DFT results

Sr3Rh3Sn [Cmcm, no. 63] by r2SCAN meta-GGA => DOS(EF) (with SOC) 0.56 per eV per atom